{"compound": "amorphous In-Ga-Zn oxide (In:Ga:Zn = 1:1:4)", "system": "Zn atom (bonded to 3 O; to 4 O without the defect; 1.82 Å from the defect) at an O vacancy (charge 0; the missing O was bonded to 4 Zn; nearest metals Zn at 1.7 Å, Zn at 1.8 Å, Zn at 2.0 Å, Zn at 2.1 Å and Zn at 2.8 Å)", "method": "DFT-r2SCAN", "remark": "not checked against measurements; a learned potential made the glass; with the core hole its sign may differ", "initial-state chemical shift of the Zn 1s binding energy from its mean in the defect-free film [eV]": 0.75, "Zn 1s binding energy shift in the initial-state approximation, relative to the same atom without the defect [eV]": 0.73}
{"compound": "Ru(0001) with 1.0 Cl per nm² on its terrace", "system": "etch step *RuCl + *Cl → RuCl2(g) (the Ru is an adatom, and takes Cl from the terrace), 1.01 nm² cell", "method": "transition-state theory on r2SCAN+rVV10", "remark": "not checked against measurements; a higher saddle may lie on the way; the products lie above the transition state", "log10 of the rate constant for crossing the barrier (in s⁻¹) at 25 °C": 3.2, "log10 of the rate constant for crossing the barrier (in s⁻¹) at 250 °C": 7.2, "log10 of the rate constant for crossing the barrier (in s⁻¹) at 600 °C": 9.4}
{"compound": "amorphous In-Zn-O with In:Zn = 1:1", "system": "hydroxyl's O at interstitial H (charge +1)", "method": "r2SCAN with half a core hole", "remark": "such values missed their lab check; a learned potential made the glass; some sites aren't minima in HSE06; most sites include a lasting rearrangement of the glass", "defect-induced shift of the O K-edge XAS onset for the same atom (highest of 15 sites) [eV]": 2.74, "O K-edge onset shift std. dev. (1σ, 15 sites) [eV]": 0.45, "mean shift of the O K-edge absorption onset for the 5 sites coordinated by 2 In and 1 Zn, relative to the same atom in the defect-free structure [eV]": 1.86, "shift of the onset of the O K-edge absorption (relative to the same atom without the defect, mean over the 4 sites where it's bonded to 3 In) [eV]": 1.89, "mean shift of the O K-edge absorption onset for the 3 sites coordinated by 1 In and 2 Zn, relative to the same atom in the defect-free structure [eV]": 2.19, "shift of the onset of the O K-edge absorption (relative to the same atom without the defect, mean over the 3 sites where it's bonded to 3 Zn) [eV]": 2.01}
{"compound": "TiO2:Y,Mo (α-PbO2 type, 2 Y_Ti + 1 Mo_Ti per 8 f.u.)", "system": "most stable configuration found, fully relaxed cell", "method": "HSE06 on r2SCAN+rVV10 geometries", "remark": "the same calculation in r2SCAN+rVV10 missed its lab check; the α-PbO2-type cell is partly reconstructed; these methods wrongly put other TiO2 phases below rutile; the α-PbO2-type cell's phonons weren't tested", "E − E_rutile [meV per formula unit]": -136.0}
{"compound": "amorphous InGaZnO4 bearing 6.9 OH groups per square nanometer", "system": "C atom (bonded to 3 H and N; one of 8 alike) of intact adsorbed Hf(NMe2)4, areal coverage of 0.86 per square nanometer", "method": "r2SCAN+rVV10", "remark": "one small patch, and a learned potential made the glass; the surface is metastable, as it has a lower form", "bonded C–H distance [Å]": 1.10, "bonded C–N distance [Å]": 1.45, "height relative to the topmost heavy atom of the surface before adsorption [Å]": 3.8}
{"compound": "zinc-blende BP", "system": "interstitial arsenic (As_{i})", "method": "r2SCAN with HSE06 band edges", "remark": "a lower state may be missing; not converged with the cell's size", "charge-state transition level (1+/0) referenced to the VBM [eV]": 0.64, "charge-state transition level (1+/0) under the CBM [eV]": 1.32, "charge-state transition level (0/1−) referenced to the VBM [eV]": 1.28, "charge-state transition level (0/1−) under the CBM [eV]": 0.68}
{"compound": "cyclo[CH(SiH2)CHCHCHCH]* → Cp(ads) + SiH2* on the Si-terminated (10-12) surface of TaSi2", "method": "r2SCAN+rVV10//rev-vdW-DF2", "remark": "the same calculation in rev-vdW-DF2 missed its lab check", "reaction barrier measured from the adsorbed reactant [eV]": 1.12}
{"compound": "gas-phase dissociative electron attachment e⁻ + CH2(SiMe3)2 → CH2SiMe3⁻ + SiMe3", "system": "parent molecule: bis(trimethylsilyl)methane", "method": "B2GP-PLYP-D3(BJ)//ωB97X-D3(BJ)", "remark": "not checked against measurements", "Eth (thermochemical, 0 K) [eV]": 3.10}
{"compound": "peroxide-type STH defect (q = +2) in a-InGaZnO (In/Ga/Zn = 3/2/1)", "system": "on atoms within a few Å of an O site at the top of the valence band, originally bonded to Zn at 1.90 Å, Ga at 1.90 Å, Zn at 1.97 Å, In at 2.18 Å", "method": "DD-PBE0", "remark": "a learned potential made the glass; not checked against measurements, and a related check on crystals missed; one site in one model", "charge-state transition level (2+/0) under the CBM [eV]": 1.89, "charge-state transition level (2+/0) referenced to the VBM [eV]": 1.35}
{"compound": "monoclinic HfO2", "system": "cobalt interstitial migration, path: the lowest for long-range travel within one plane, charge 0", "method": "DFT-r2SCAN", "remark": "not checked against measurements", "migration barrier [eV]": 2.14}
{"compound": "sublimation 1/2 Zn2(C8H18NO)2(Et)2(s) → ZnC10H23NO(g) (C8H18NO has SMILES CC(CC(C)(C)[O-])N(C)C)", "system": "crystal of discrete molecules packed in P-1, 1 f.u. in the primitive cell", "method": "r2SCAN+rVV10//rev-vdW-DF2", "remark": "the same calculation in rev-vdW-DF2 missed its lab check on differences between like compounds", "static energy of sublimation ΔE_sub, phonons and molecular vibrations excluded [kJ mol⁻¹]": 166.4, "subl. enthalpy (298 K) [kJ mol⁻¹]": 162.6}
{"compound": "extra H atom at an interstitial site near the amorphous ZrO2/amorphous Al2O3 interface", "system": "d = 2.7 Å from interface 1 into a-Al2O3, bonding: 1 O (q = +1), 1 Al (q = -1)", "method": "DFT-r2SCAN", "remark": "one site in one model; the same calculation in HSE06 missed its lab check", "(+1/-1) charge transition level above the a-ZrO2 VBM [eV]": 3.37}
{"compound": "oxidative addition reaction RhCl(CO)2 + HI → RhHClI(CO)2 in the gas phase", "method": "PBE0-D3(BJ)//ωB97X-D3(BJ)", "remark": "the same calculation in ωB97M-V missed its lab check on transition metals' reaction enthalpies", "ΔrH(298 K) [kJ mol⁻¹]": -74.6}
{"compound": "an isolated pair of neutral Sc and La atoms", "system": "lowest electronic state found, relative to the separate atoms", "method": "scalar-relativistic CCSD(T)", "remark": "not checked against measurements", "interatomic potential at 2 Å [eV]": 1.667, "interatomic potential at 2.2 Å [eV]": -0.224, "interatomic potential at 2.4 Å [eV]": -0.707}
{"compound": "breakdown of CH3CH already adsorbed on Ni/Si-terminated NiSi(111) into CH3* and CH*", "method": "harmonic transition-state theory on optB88-vdW//rev-vdW-DF2", "remark": "the same calculation in rev-vdW-DF2 missed its lab check on barriers", "log10 of the forward rate constant in s⁻¹ at 200 °C": -7.8, "log10 of the forward rate constant in s⁻¹ at 300 °C": -4.2, "log10 of the forward rate constant in s⁻¹ at 400 °C": -1.6, "log10(k_rev/s⁻¹) at 300 °C, per site at unit coverages": -9.1}
{"compound": "bare (0001) surface of α-Al2O3", "system": "ordered monolayer of the phosphonic acid C11H25O4P (R-PO(OH)2 → RPO3H* + H*, R = 11-hydroxyundecyl, H* on a surface anion), molecules packed at 5.11 per nm², 1 to a cell", "method": "rev-vdW-DF2", "remark": "this kind of calculation missed its lab check; such tilts were far too large; protons moved, so the layer isn't quite the equation's product; includes a rearrangement of the surface", "chain tilt angle from the surface normal [°]": 32}